Computed values

Calculations on trigonal Ac1 O1(0001) (P3m1) with r2SCAN+rVV10 yield a surface energy of 0.58 J/m².
With r²SCAN, we obtain for the (211) surface of Ta2NbRu (Fm-3m) a surface energy of 2.96 J/m².
With r2SCAN+rVV10, we obtain for tetragonal I1 Nd5 Zn4 (P4/mmm) a bulk modulus of 51 GPa.
With r²SCAN, we obtain for tetragonal Ge2 Mo5 Pt1 (I4/mcm) a net moment of 0.00 μB per atom.
Calculations on orthorhombic C1 Mo3 P1 (Cmcm) with r²SCAN yield a density of 8.60 g/cm³, an energy above competing phases of 111 meV/atom, a cohesive energy of 5.82 eV/atom and a states at Fermi level of 0.65 per eV per atom.
With r2SCAN+rVV10, we obtain for UPtSn (F-43m) a net moment of 0.00 μB per atom.
Calculations on orthorhombic H2 O1 Zn1 (Pnma) with r²SCAN yield a density of 3.49 g/cm³, an energy above competing phases of 86 meV/atom and a cohesive energy of 2.98 eV/atom.
With r2SCAN+rVV10, we obtain for HgGaS2Cl (P21) a volume of 23.8 Å³ per atom.
Calculations on tetragonal Bi1 Li1 O1 Te1 (P4/nmm) with DD-r2SCANH with spin-orbit coupling yield a theoretical band gap of 0.98 eV.
Calculations on triclinic Ag15 In1 S16 Se8 Sn7 Tc1 (P1) with r²SCAN yield an energy of formation of -0.29 eV per atom.
Calculations on orthorhombic Cu4 S4 Si1 (Pnma) with r²SCAN yield a volume of 16.5 Å³ per atom.
Calculations on tetragonal As2 In5 Mg2 P8 Si2 Tl1 (P$\bar{4}$2$_{1}$m) with r²SCAN yield a bulk modulus of 66 GPa.
Calculations on the (100) surface of ZnSiTeO6 (P42nm) with r²SCAN yield a surface energy of 1.05 J/m².
With r²SCAN, we obtain for the (210) surface of CaIn2O4 (Fd-3m) (remark: may be polar) a surface energy of 1.47 J/m².
With r2SCAN+D4, we obtain for orthorhombic Bi1 O3 Sb1 (Pnma) a net moment of 0.00 μB per atom.
With r²SCAN, we obtain for Hf4TaCu3Tl (Cmcm) a volume of 18.6 Å³ per atom.
With the study of a defect (r2SCAN+rVV10, against HSE06's band edges), we obtain for P on S's site in (CH4)(S8) (P4/n) a defect's formation energy in mid-gap, under the growth that favours it of 1.70 eV.
With r²SCAN, we obtain for monoclinic ordered RhIn$_{0.8}$Al$_{0.2}$(001) (P2/m) (remark: on the first side of (001), next to Rh) a barrier to splitting adsorbed H2 in r2SCAN of 0.02 eV, a transition-state energy for splitting H2 in r2SCAN of -0.31 eV and an energy of H2's fragments side by side in r2SCAN of -0.61 eV.
With r2SCAN+U, we obtain for triclinic Ni17 O20 Rh2 (P$\bar{1}$) a net moment of 0.00 μB per atom.
With r2SCAN+rVV10, we obtain for monoclinic Bi1 In1 O4 (P2/c) a bulk modulus of 149 GPa.
Calculations on Fe7AlB6 (Pmma) with r²SCAN yield a volume of 8.8 Å³ per atom.
Calculations on Co4GaAl3 (Im-3m) with r²SCAN yield a root-mean-square Fermi velocity of 6.38 10⁵ m/s, a plasma frequency along a of 4.25 eV, a plasma frequency along b of 4.25 eV and a plasma frequency along c of 4.25 eV.
With DD-r2SCANH, we obtain for orthorhombic Cl1 F35 H1 P7 (Amm2) an excess of the least direct gap over the band gap by DD-r2SCANH of 0.00 eV.
With HSE, we obtain for monoclinic In1 Li1 Mg2 O5 Zn1 (Cm) a theoretical band gap of 3.91 eV.